Computed values

r²SCAN gives cleavage on the (110) plane of Si (space group Fd-3m) (cut between atomic planes 1.92 Å apart) (remark: on a k-mesh that may miss the band edges) a theoretical band-gap energy at an unrelaxed cleavage opening of 1.05 Å of 0.18 eV, a theoretical band-gap energy at an unrelaxed cleavage opening of 1.4 Å of 0.00 eV, a theoretical band-gap energy at an unrelaxed cleavage opening of 1.9 Å of 0.00 eV, a theoretical band-gap energy at an unrelaxed cleavage opening of 2.6 Å of 0.00 eV and a theoretical band-gap energy at an unrelaxed cleavage opening of 3.6 Å of 0.00 eV. r²SCAN gives cleavage on the (0001) plane of La2O3 (space group P-3m1) (A-type structure, cut between atomic planes 1.79 Å apart, with O outermost on both sides) (remark: on a k-mesh that may miss the band edges) a theoretical electronic band gap (cleaved without relaxation, surfaces far apart) of 4.29 eV.